Calculated properties

crystal  symmetry  functional  remark  top zone-centre optical mode [cm⁻¹]
MgSn₄Te₅  R3̄m, #166  PET-MAD-S 1.6 (machine-learned potential)  without LO-TO splitting  199
PdAuBi₆  R3̄, #148  PBEsol  without LO-TO splitting  153
BaSrF2  R-3m  PBEsol  without LO-TO splitting  281
Ga5AlN3As3  P31m  PBEsol  without LO-TO splitting  559